DFT results

Li2AlGaSe4 (I-4) by GGA-PBEsol (remark: without LO-TO splitting) -> highest Γ-point phonon frequency 356 1/cm
NaRh3B (P6/mmm) by PET-OMAD-S (machine-learned potential) (remark: without LO-TO splitting) -> highest Γ-point phonon frequency 628 1/cm
BeHgCdTe3 (Imm2) by MACE-MPA-0 (machine-learned potential) (remark: without LO-TO splitting) -> highest Γ-point phonon frequency 450 1/cm
Ag2HgSiSe4 (I-42m) by r²SCAN (remark: without LO-TO splitting) -> highest Γ-point phonon frequency 404 1/cm
NbNi5 (P-62m) by HSE (remark: without LO-TO splitting) -> highest Γ-point phonon frequency 291 1/cm
ordered Hg0.75Zn0.25S (I-42m) by r²SCAN (remark: without LO-TO splitting) -> highest Γ-point phonon frequency 296 1/cm
B4N2PAs (P3m1) by PET-MAD-S 1.6 (machine-learned potential) (remark: without LO-TO splitting) -> highest Γ-point phonon frequency 1007 1/cm
Ti4CN3 (Amm2) by GGA-PBEsol (remark: without LO-TO splitting) -> highest Γ-point phonon frequency 665 1/cm
OF2 (I41/amd) by PBEsol+D3 (remark: without LO-TO splitting) -> highest Γ-point phonon frequency 950 1/cm
CdZn5S4Se2 (P3m1), applied [0001]–[11-20] shear of +6.75% by GGA-PBEsol (remark: without LO-TO splitting) -> highest Γ-point phonon frequency 336 1/cm
BaSrAg4Ge2Si2 (Amm2), under biaxial strain of +3% in the (001) plane by GGA-PBEsol (remark: without LO-TO splitting) -> highest Γ-point phonon frequency 310 1/cm
HgCdSTe (R3m) by GGA-PBEsol (remark: without LO-TO splitting) -> highest Γ-point phonon frequency 257 1/cm